DFT results

| crystal | system | method | remark | binding energy E_b of the gallium 2p3/2 level with respect to the vacuum level of the surface without adsorbates (calibrated to one measured line) [eV] |
|---|---|---|---|---|
| clean (101̄0) surface of GaN | surface Ga atom (bonded to 3 N, and to N of the adsorbate; 0.1 Å below the adsorbate-free surface's top heavy atom) beside reacted NF3 (split into N2 (with N from the slab, on Ga) and 3 × F (on Ga)), coverage 1.01 per nm² | PBEsol ΔSCF on r2SCAN+rVV10 geometries | its lab check passed, but had no case like this; its calibration, in a metal, may not carry over; other products may be lower | 1122.60 |
| bare β-Ga₂O₃ (010) surface | surface Ga atom (bonded to 3 O, and to Cl of the adsorbate; 0.3 Å below the adsorbate-free surface's top heavy atom; one of 5 alike) beside reacted TaCl5 (split into Cl4Ta (on Ga and O) and Cl (on Ga)), coverage 0.73 per nm² | r2SCAN ΔSCF on r2SCAN+rVV10 geometries | its lab check passed, but had no case like this; the surface is metastable, as it has a lower form; its calibration, in a metal, may not carry over; other products may be lower | 1123.37 |
| clean (110) surface of In₀.₅Ga₀.₅As | surface Ga atom (bonded to 3 As, and to C of the adsorbate; 0.2 Å below the adsorbate-free surface's top heavy atom) beside reacted GaMe3 (split into C2H6Ga (on As) and CH3 (on Ga)), coverage 0.69 per nm² | r2SCAN ΔSCF on r2SCAN+rVV10 geometries | its lab check passed, but had no case like this; the alloy is an ordered stand-in; its calibration, in a metal, may not carry over; other products may be lower | 1121.37 |